compound & case & functional & remark & binding constant expressed as log10 K at 25 °C \\
\hline
formation of [Rh(C₂H₄NO₂)(H₂O)₄]²⁺ and 2 H₂O from [Rh(H₂O)₆]³⁺ and C₂H₄NO₂⁻ in aqueous solution & ligand, in any protonation state: glycinate & ωB97M-V/SMD//B3LYP-D4 with 12 explicit outer waters plus a DLPNO-CCSD(T) correction found without them & the same calculation in ωB97M-V/SMD missed its lab check; the method's mean absolute error on like measurements is 2.3 log units; a structure keeps a stray imaginary mode & 22.8 \\
the aqueous equilibrium [CoI(H2O)5]⁺ + I⁻ ⇌ [CoI2(H2O)4] + H2O & - & ωB97M-V/C-PCM//B3LYP-D4 with no outer waters & the same calculation in ωB97M-V/SMD missed its lab check & 0.7 \\